Simulation summary

## H-terminated AlN(0001)-(2×2) with N adatoms, reaction SiH4(g) + H* → SiH3* + H2(g) (exchange with a surface group; the molecule's H atom bonds to the surface group's H atom, and the rest of the molecule stays on the surface) at a surface N adatom, surface supercell of 1.00 nm²
r2SCAN+rVV10 results
TS distance between the two H atoms that become bonded: 0.80 Å
R(Si-H) in the transition-state geometry, bond broken: 2.27 Å
R(N-H) in the transition-state geometry, bond broken: 1.88 Å
lower bound on the imaginary frequency of the transition state: 362 1/cm

## H-covered Si(001)-2×1, with one As atom in the nearest like top site that isn't bonded to the site, reaction H* + H* → H2(g) (recombinative desorption) at the two atoms of one dimer (Si-H and Si-H), As not H-terminated, 2.36 nm² slab cell
r2SCAN+rVV10 results
TS distance between the two H atoms that become bonded: 0.96 Å
R(Si-H) in the transition-state geometry, shorter of the two bonds broken: 1.69 Å
TS bond length of the longer of the two Si–H bonds that are cleaved: 2.13 Å
lower bound on the imaginary frequency of the transition state: 832 1/cm

## Si0.5Ge0.5(100)-(2×1):H (1 H per dimer atom), reaction Si-H* + Ge2H6 → Si-GeH2(GeH3)* + H2, supercell area of 1.22 nm²
r2SCAN+rVV10 results
remark: one random arrangement of the alloy
H-H separation at the saddle point (bond formed in the reaction): 0.81 Å
Ge–Si separation at the saddle point for the bond that forms: 3.80 Å
Si–H separation at the saddle point for the bond that breaks: 2.24 Å
Ge–H separation at the saddle point for the bond that breaks: 2.15 Å
lower bound on the imaginary frequency of the transition state: 362 1/cm

## methylated amorphous SiO2 (a model of SiOCH), with 2.8 Si-CH3 and 1.4 OH per nm², reaction O-H* + SiH3Cl → O-SiH2Cl* + H2, 1.45 nm² cell
r2SCAN+rVV10 results
remark: one patch of a glass that a learned potential made; the slab may have a lower form
H-H separation at the saddle point (bond formed in the reaction): 1.24 Å
Si–O separation at the saddle point for the bond that forms: 1.82 Å
O–H separation at the saddle point for the bond that breaks: 1.09 Å
Si–H separation at the saddle point for the bond that breaks: 1.68 Å
lower bound on the imaginary frequency of the transition state: 1011 1/cm

## otherwise bare GaP(001)-(2×4) with surface heterodimers, reaction H* + H* → H2(g) (recombinative desorption) at the two atoms of one dimer (Ga-H and P-H), surface supercell of 2.36 nm²
r2SCAN+rVV10 results
remark: the surface rearranged as it relaxed
TS distance between the two H atoms that become bonded: 1.11 Å
R(Ga-H) in the transition-state geometry, bond broken: 1.71 Å
R(P-H) in the transition-state geometry, bond broken: 1.71 Å
lower bound on the imaginary frequency of the transition state: 1135 1/cm

## otherwise clean Ge(001)-2×1, reaction GeH2* → Ge* + H2(g) (elimination from an adsorbed fragment; the group's H leaves with one of its own H atoms) bridging the two atoms of one dimer (Ge and Ge), 2.56 nm² cell
r2SCAN+rVV10 results
remark: the surface rearranged as it relaxed
TS distance between the two H atoms that become bonded: 1.01 Å
R(Ge-H) in the transition-state geometry, shorter of the two bonds broken: 1.72 Å
TS bond length of the longer of the two Ge–H bonds that are cleaved: 1.81 Å
lower bound on the imaginary frequency of the transition state: 749 1/cm

## otherwise bare Si(001)-(2×1) with one Sn atom immediately beneath the site, reaction H* + H* → H2(g) (recombinative desorption) at the two atoms of one dimer (Si-H and Si-H), surface supercell of 2.36 nm²
r2SCAN+rVV10 results
TS distance between the two H atoms that become bonded: 0.99 Å
R(Si-H) in the transition-state geometry, shorter of the two bonds broken: 1.66 Å
TS bond length of the longer of the two Si–H bonds that are cleaved: 2.05 Å
lower bound on the imaginary frequency of the transition state: 898 1/cm

## otherwise clean Al0.5Ga0.5As(110) surface, reaction H* + H* → H2(g) (recombinative desorption) at two bonded surface atoms (Ga-H and As-H), surface supercell of 1.36 nm²
r2SCAN+rVV10 results
remark: one random arrangement of the alloy
TS distance between the two H atoms that become bonded: 1.17 Å
R(Ga-H) in the transition-state geometry, bond broken: 1.67 Å
R(As-H) in the transition-state geometry, bond broken: 1.82 Å
lower bound on the imaginary frequency of the transition state: 1087 1/cm

## Mo(110) with a (2×1) array of threefold-coordinated O adatoms at a coverage of 0.5 ML, reaction H2 → H* + H* (on the surface's metal atoms), supercell area of 1.12 nm²
r2SCAN+rVV10 results
H-H distance at the transition state, for a bond that the reaction breaks: 1.01 Å
lower bound on the imaginary frequency of the transition state: 593 1/cm
zero-point energy correction to the transition-state energy relative to the separated reactants: 0.04 eV

## H-covered Ge(001)-2×1, with one B atom as the first atom's partner in its dimer, reaction H* + H* → H2(g) (recombinative desorption) at neighbouring atoms of two dimers in one row (Ge-H and Ge-H), no H on B, 2.56 nm² cell
r2SCAN+rVV10 results
TS distance between the two H atoms that become bonded: 0.96 Å
R(Ge-H) in the transition-state geometry, shorter of the two bonds broken: 1.90 Å
TS bond length of the longer of the two Ge–H bonds that are cleaved: 1.92 Å
lower bound on the imaginary frequency of the transition state: 399 1/cm

## H-covered Si(001)-2×1, strained by −3.0% in its plane, reaction H* + H* → H2(g) (recombinative desorption) at neighbouring atoms of two dimers in one row (Si-H and Si-H), surface supercell of 2.22 nm²
r2SCAN+rVV10 results
TS distance between the two H atoms that become bonded: 0.78 Å
R(Si-H) in the transition-state geometry, shorter of the two bonds broken: 2.36 Å
TS bond length of the longer of the two Si–H bonds that are cleaved: 2.39 Å
lower bound on the imaginary frequency of the transition state: 243 1/cm

## a-Si3N4 with an areal density of 4.3 per nm² for NH2 and 4.3 per nm² for NH, reaction N-H* + HBpin → N-B(pin)* + H2 (HBpin = pinacolborane), supercell area of 1.16 nm²
r2SCAN+rVV10 results
remark: one patch of a glass that a learned potential made; the slab has a lower form
H-H separation at the saddle point (bond formed in the reaction): 0.96 Å
B–N separation at the saddle point for the bond that forms: 1.49 Å
N–H separation at the saddle point for the bond that breaks: 1.33 Å
B–H separation at the saddle point for the bond that breaks: 1.41 Å
lower bound on the imaginary frequency of the transition state: 661 1/cm
zero-point energy correction to the transition-state energy relative to the separated reactants: -0.07 eV

## amorphous Al2O3 with 7.2 OH per nm², reaction O-H* + AsH3 → O-AsH2* + H2, 1.11 nm² cell
r2SCAN+rVV10 results
remark: one patch of a glass that a learned potential made; the slab has a lower form
H-H separation at the saddle point (bond formed in the reaction): 1.12 Å
As–O separation at the saddle point for the bond that forms: 1.96 Å
O–H separation at the saddle point for the bond that breaks: 1.13 Å
As–H separation at the saddle point for the bond that breaks: 1.96 Å
lower bound on the imaginary frequency of the transition state: 610 1/cm

## otherwise clean GaN(10-10) surface, reaction SiH3* + H* → SiH2* + H2(g) (elimination from an adsorbed fragment; the group's H leaves with the other site's H) at two bonded surface atoms (Ga-H and N-SiH3), surface supercell of 1.32 nm²
r2SCAN+rVV10 results
TS distance between the two H atoms that become bonded: 0.80 Å
R(Si-H) in the transition-state geometry, bond broken: 2.33 Å
R(Ga-H) in the transition-state geometry, bond broken: 2.04 Å
lower bound on the imaginary frequency of the transition state: 234 1/cm

## Co(0001)-(1×1)-H with H in fcc sites, reaction H2 → H* + H*, supercell area of 0.84 nm²
r2SCAN+rVV10 results
H-H distance at the transition state, for a bond that the reaction breaks: 1.48 Å
lower bound on the imaginary frequency of the transition state: 573 1/cm
zero-point energy correction to the transition-state energy relative to the separated reactants: 0.07 eV

## H-covered Si(001)-2×1, with one Ga atom just under the site, reaction H* + H* → H2(g) (recombinative desorption) at neighbouring atoms of two dimers in one row (Si-H and Si-H), surface supercell of 2.36 nm²
r2SCAN+rVV10 results
TS distance between the two H atoms that become bonded: 0.92 Å
R(Si-H) in the transition-state geometry, shorter of the two bonds broken: 1.94 Å
TS bond length of the longer of the two Si–H bonds that are cleaved: 1.95 Å
lower bound on the imaginary frequency of the transition state: 908 1/cm

## 4H-SiC(0001) surface with each outermost Si atom capped by a single H, reaction Si-H* + aniline → Si-NHPh* + H2, supercell area of 0.98 nm²
r2SCAN+rVV10 results
remark: on the hexagonally stacked one of this polytype's two terraces
H-H separation at the saddle point (bond formed in the reaction): 1.15 Å
N–Si separation at the saddle point for the bond that forms: 1.90 Å
Si–H separation at the saddle point for the bond that breaks: 2.46 Å
N–H separation at the saddle point for the bond that breaks: 1.15 Å
lower bound on the imaginary frequency of the transition state: 413 1/cm
zero-point energy correction to the transition-state energy relative to the separated reactants: -0.07 eV

## H-covered Si(001)-2×1, with one Sb atom in the nearest like top site that isn't bonded to the site, reaction H* + H* → H2(g) (recombinative desorption) at neighbouring atoms of two dimers in one row (Si-H and Si-H), Sb not H-terminated, 2.36 nm² slab cell
r2SCAN+rVV10 results
TS distance between the two H atoms that become bonded: 0.80 Å
R(Si-H) in the transition-state geometry, shorter of the two bonds broken: 2.27 Å
TS bond length of the longer of the two Si–H bonds that are cleaved: 2.28 Å
lower bound on the imaginary frequency of the transition state: 338 1/cm

## amorphous HfO2 with 6.7 OH per nm², reaction O-H* + PH3 → O-PH2* + H2, 1.19 nm² cell
r2SCAN+rVV10 results
remark: one patch of a glass that a learned potential made
H-H separation at the saddle point (bond formed in the reaction): 1.49 Å
P–O separation at the saddle point for the bond that forms: 1.74 Å
O–H separation at the saddle point for the bond that breaks: 1.01 Å
P–H separation at the saddle point for the bond that breaks: 2.02 Å
lower bound on the imaginary frequency of the transition state: 401 1/cm

## H-covered Ge(001)-2×1, with one As atom as the first atom's partner in its dimer, reaction H* + H* → H2(g) (recombinative desorption) at neighbouring atoms of two dimers in one row (Ge-H and Ge-H), no H on As, 2.56 nm² cell
r2SCAN+rVV10 results
TS distance between the two H atoms that become bonded: 0.91 Å
R(Ge-H) in the transition-state geometry, shorter of the two bonds broken: 1.97 Å
TS bond length of the longer of the two Ge–H bonds that are cleaved: 1.98 Å
lower bound on the imaginary frequency of the transition state: 88 1/cm

## hydroxylated monoclinic ZrO2(-111), with 4.5 bridging OH per nm², reaction O-H* + MoCp2H2 → O-MoH(C5H5)2* + H2 (MoCp2H2 = bis(cyclopentadienyl)dihydridomolybdenum), 1.33 nm² cell
r2SCAN+rVV10 results
H-H separation at the saddle point (bond formed in the reaction): 0.78 Å
Mo–O separation at the saddle point for the bond that forms: 2.88 Å
O–H separation at the saddle point for the bond that breaks: 1.81 Å
Mo–H separation at the saddle point for the bond that breaks: 2.31 Å
lower bound on the imaginary frequency of the transition state: 522 1/cm

## otherwise uncovered Ge0.875Sn0.125(001)-2×1, commensurate with the germanium lattice at −1.9% strain, reaction H* + H* → H2(g) (recombinative desorption) at the two atoms of one dimer (Ge-H and Ge-H), surface supercell of 2.56 nm²
r2SCAN+rVV10 results
remark: one random arrangement of the alloy; other bonds change too; the surface rearranged as it relaxed
TS distance between the two H atoms that become bonded: 1.10 Å
R(Ge-H) in the transition-state geometry, shorter of the two bonds broken: 1.69 Å
TS bond length of the longer of the two Ge–H bonds that are cleaved: 1.96 Å
lower bound on the imaginary frequency of the transition state: 1174 1/cm